- Ba₃Fe₃Se₇ (space group P6₃mc): r2SCAN+rVV10 electrons per atom (filled shells, Ba 5p) 6.0, band centre from the valence band top (filled shells, Ba 5p) -12.58 eV, electrons per atom (filled shells, Fe 3d) 6.3, band centre from the valence band top (filled shells, Fe 3d) -3.44 eV, electrons per atom (filled shells, Se 4p) 5.0, band centre from the valence band top (filled shells, Se 4p) -2.12 eV
- rosiaite-type manganese antimonate: r2SCAN+U electrons per atom (filled shells, O 2p) 5.1, band centre from the valence band top (filled shells, O 2p) -3.18 eV
- In₂Sn₂Sr₃ (space group Immm): r2SCAN meta-GGA electrons per atom (filled shells, Sn 5p) 3.6, band centre from the Fermi level (filled shells, Sn 5p) -1.85 eV
- AgGaAl4S8 (space group P-42m): r2SCAN meta-GGA electrons per atom (filled shells, S 3p) 4.7, band centre from the valence band top (filled shells, S 3p) -3.27 eV
- Ge₄Ir₃La₂Pd (space group P4̄m2): r2SCAN meta-GGA electrons per atom (filled shells, Pd 4d) 9.2, band centre from the Fermi level (filled shells, Pd 4d) -3.70 eV, electrons per atom (filled shells, Ge 4s) 1.4, band centre from the Fermi level (filled shells, Ge 4s) -9.21 eV, electrons per atom (filled shells, Ge 4p) 2.8, band centre from the Fermi level (filled shells, Ge 4p) -3.71 eV
- Cu₃GeLa (space group Cmcm): r2SCAN meta-GGA electrons per atom (filled shells, Ge 4s) 1.5, band centre from the Fermi level (filled shells, Ge 4s) -8.65 eV, electrons per atom (filled shells, Ge 4p) 3.4, band centre from the Fermi level (filled shells, Ge 4p) -2.67 eV
- B₄GdV (space group Pbam): r2SCAN meta-GGA electrons per atom (filled shells, B 2p) 2.5, band centre from the Fermi level (filled shells, B 2p) -3.94 eV
- AgVO(AsO4) (space group C2/c): r2SCAN+U electrons per atom (filled shells, Ag 4d) 9.9, band centre from the valence band top (filled shells, Ag 4d) -1.16 eV, electrons per atom (filled shells, V 3d) 2.9, band centre from the valence band top (filled shells, V 3d) -3.43 eV, electrons per atom (filled shells, As 4s) 0.5, band centre from the valence band top (filled shells, As 4s) -9.81 eV
- GeInLaSn (space group Pmmm): r2SCAN meta-GGA electrons per atom (filled shells, In 5p) 1.7, band centre from the Fermi level (filled shells, In 5p) -3.18 eV, electrons per atom (filled shells, Sn 5s) 1.4, band centre from the Fermi level (filled shells, Sn 5s) -7.06 eV, electrons per atom (filled shells, Sn 5p) 2.4, band centre from the Fermi level (filled shells, Sn 5p) -2.65 eV
- Au₂BiDy₅ (space group I4/mcm): r2SCAN meta-GGA electrons per atom (filled shells, Bi 6p) 3.8, band centre from the Fermi level (filled shells, Bi 6p) -2.93 eV
- NpAl4 (space group Imma): r2SCAN meta-GGA electrons per atom (filled shells, Np 6d) 3.1, band centre from the Fermi level (filled shells, Np 6d) -2.59 eV, electrons per atom (filled shells, Np 5f) 4.0, band centre from the Fermi level (filled shells, Np 5f) -1.05 eV, electrons per atom (filled shells, Al 3p) 1.9, band centre from the Fermi level (filled shells, Al 3p) -3.31 eV
- HgI₆In₂U (space group P1): r2SCAN+U electrons per atom (filled shells, U 5f) 2.8, band centre from the valence band top (filled shells, U 5f) -1.28 eV, electrons per atom (filled shells, I 5p) 5.2, band centre from the valence band top (filled shells, I 5p) -1.95 eV